Simulation summary

Task: estimate the PBEsol on HSE06 geometries result for the complex formed by Al at the Sn position and a vacancy on the O sublattice in rutile tin(IV) oxide (charge +2, spin 1/2, about Cs symmetry, nucleus: Sn with 6 O at 2.04 to 2.08 Å, 4.63 Å from the atom with the most spin) (remark: the isotropic part lacks core polarization).
Answer: isotropic ¹¹⁹Sn hyperfine coupling a 24.5 MHz and axial ¹¹⁹Sn hyperfine coupling b (A∥ = a + 2b) 0.35 MHz